{"formula": "C₅H₅NO₃SZn", "sg": "#14", "xc": "r²SCAN+rVV10", "bulk modulus [GPa]": 17}
{"formula": "TaVO4", "sg": "P2/c", "xc": "r²SCAN+U", "bulk modulus [GPa]": 220}